{"compound": "monoclinic Fe3CoRh4As8", "space_group": "No. 8", "method": "r2SCAN", "mass per unit volume [g/cm³]": 8.923, "average nearest-neighbor distance [Å]": 2.378, "unit-cell parameter a [Å]": 10.80, "unit-cell parameter b [Å]": 7.093, "unit-cell edge length c [Å]": 8.077, "lattice parameter β (conventional cell) [°]": 131.9}